Computed values

MgIn2 (space group Cmcm); r²SCAN; unscreened Drude plasma frequency ħω_p 8.24 eV; lowest principal unscreened plasma frequency 7.34 eV; lowest plasmon energy 11.23 eV; plasmonic figure of merit −ε′/ε″ at 633 nm 2.9; solar energy absorption of an opaque layer 10 %; fraction of daylight transmitted by a 10-nm-thick film 15 %
ScFe4Al (space group F-43m); r²SCAN; unscreened Drude plasma frequency ħω_p 3.89 eV; lowest plasmon energy 15.63 eV; plasmonic figure of merit −ε′/ε″ at 633 nm 0.18; solar energy absorption of an opaque layer 38 %; fraction of daylight transmitted by a 10-nm-thick film 25 %; average imaginary part of the interband relative permittivity (800–2500 nm) 52
Fe3Mn2V4 (space group P-3m1, trigonal); r²SCAN; unscreened Drude plasma frequency ħω_p 3.20 eV; lowest principal unscreened plasma frequency 2.75 eV; lowest plasmon energy 16.03 eV; solar energy absorption of an opaque layer 42 %; fraction of daylight transmitted by a 10-nm-thick film 22 %; spectral width of the hyperbolic regime 0.00 eV
NiPtZr2 (space group P21/m, monoclinic); r²SCAN; unscreened Drude plasma frequency ħω_p 3.52 eV; lowest principal unscreened plasma frequency 3.21 eV; lowest plasmon energy 14.72 eV; solar energy absorption of an opaque layer 42 %; fraction of daylight transmitted by a 10-nm-thick film 24 %; spectral width of the hyperbolic regime 0.00 eV
AlCaIr2Ti (space group I-4m2, tetragonal); r²SCAN; unscreened Drude plasma frequency ħω_p 3.38 eV; lowest principal unscreened plasma frequency 3.33 eV; lowest plasmon energy 14.75 eV; solar energy absorption of an opaque layer 48 %; fraction of daylight transmitted by a 10-nm-thick film 26 %; spectral width of the hyperbolic regime 0.00 eV
MgNiRuSc (space group F-43m, cubic); r²SCAN; unscreened Drude plasma frequency ħω_p 5.52 eV; lowest plasmon energy 12.81 eV; plasmonic figure of merit −ε′/ε″ at 633 nm 0.48; solar energy absorption of an opaque layer 39 %; fraction of daylight transmitted by a 10-nm-thick film 35 %; average imaginary part of the interband relative permittivity (800–2500 nm) 32
Ga3PdPt2Sc3 (space group P-62m, hexagonal); r²SCAN; unscreened Drude plasma frequency ħω_p 4.06 eV; lowest principal unscreened plasma frequency 3.16 eV; lowest plasmon energy 12.53 eV; solar energy absorption of an opaque layer 45 %; fraction of daylight transmitted by a 10-nm-thick film 19 %; spectral width of the hyperbolic regime 0.00 eV
FeMnNbTi (space group F-43m, cubic); r²SCAN; unscreened Drude plasma frequency ħω_p 3.70 eV; lowest plasmon energy 10.50 eV; solar energy absorption of an opaque layer 42 %; fraction of daylight transmitted by a 10-nm-thick film 9 %; average imaginary part of the interband relative permittivity (800–2500 nm) 22